Simulation summary

thermal ALD of NiSi on Ni/Si-terminated NiSi(111) using NiCl$_{2}$(tmeda) followed by SiH$_{2}$I$_{2}$, doses: 10 Pa for 2 s then 100 Pa for 10 s, with 5 s purges, tmeda: tetramethylethylenediamine | a mean-field microkinetic model on rev-vdW-DF2 (worse than guessing on published processes) (remark: this model missed its lab check; growth from the precursor alone may be false; the model has no sink for the precursor's carbon, so any that stays limits growth; some by-products' volatility is assumed; by-products leave only because the model's crowding weakens their binding; self-limited growth; the amount may depend on the film's assumed reach) | net Ni atom uptake per ALD cycle at 200 °C 12 atoms/nm² | net Si atom uptake per ALD cycle at 200 °C 15 atoms/nm²
thermal ALD of Ni2Si on Ni-terminated δ-Ni2Si(100) (axes b < a < c) from Ni(tmeda)Cl2, then SiH3Cl, doses: 10 Pa for 2 s then 100 Pa for 10 s, with 5 s purges, tmeda: tetramethylethylenediamine | a mean-field microkinetic model on rev-vdW-DF2 (worse than guessing on published processes) (remark: this model missed its lab check; growth from the precursor alone may be false; the model has no sink for the precursor's carbon, so any that stays limits growth; some by-products' volatility is assumed; saturation is unsure, as dense layers rebuild the surface; by-products leave only because the model's crowding weakens their binding; self-limited growth, off the film's composition; the amount may depend on the film's assumed reach) | net Ni atom uptake per ALD cycle at 100 °C 24 atoms/nm² | net Si atom uptake per ALD cycle at 100 °C 48 atoms/nm²
thermal ALD of NiSi$_{2}$ on Si-terminated NiSi$_{2}$(111) using Ni(Me-amd)2 followed by Si$_{2}$Cl$_{6}$ and then H$_{2}$, doses: 10 Pa for 2 s then 100 Pa for 10 s then 100 Pa for 10 s, with 5 s purges, Me-amd: N,N'-dimethylacetamidinate | a mean-field microkinetic model on RPBE//rev-vdW-DF2 (worse than guessing on published processes) (remark: this model missed its lab check; growth from the precursor alone may be false; the precursor already loosens a ligand as it lands; the model has no sink for the precursor's carbon, so any that stays limits growth; saturation is unsure, as dense layers rebuild the surface; no growth of NiSi2, with solid C favoured; that may be false, as this functional puts deposition too far uphill; not yet steady) | net Ni atom uptake per ALD cycle at 200 °C 0.0067 atoms/nm² | net Si atom uptake per ALD cycle at 200 °C 0.0058 atoms/nm² | net Ni atom uptake per ALD cycle at 300 °C 0.050 atoms/nm² | net Si atom uptake per ALD cycle at 300 °C 0.00 atoms/nm²